| compound | space group | system | functional | remark | isotropic ⁸⁹Y hyperfine coupling a [MHz] | axial ⁸⁹Y hyperfine coupling b (A∥ = a + 2b) [MHz] |
|---|---|---|---|---|---|---|
| cubic Y2O3 | Ia-3 | Ca substitutional on Y next to a N substitutional on O, charge +2, spin 1, on the Y site with 6 O at a mean 2.28 Å, about C1 symmetry, nucleus: Y with 6 O at 2.13 to 2.62 Å, 3.37 Å from the atom with the most spin | DD-PBE0 on HSE06 geometries | the isotropic part lacks core polarization | -2.60 | -0.55 |
| ordered Hf0.5Zr0.5O2 | Pc | Al substitutional on Hf next to an Y substitutional on Hf, polar orthorhombic phase, Hf and Zr in alternate (001) planes, charge -1, spin 1/2, about C1 symmetry, nucleus: Y with 7 O at 2.14 to 2.56 Å, part of the defect, 2.56 Å from the atom with the most spin | HSE06 | this charge is never the stable one; the isotropic part lacks core polarization | -0.08 | -0.94 |
| α-Al2O3 | R-3c | Y on Al's site next to interstitial O, charge +1, spin 1/2, about C1 symmetry, nucleus: Y with 10 O at 2.02 to 3.05 Å, part of the defect, 2.45 Å from the atom with the most spin | HSE06 | the isotropic part lacks core polarization | 5.41 | 0.25 |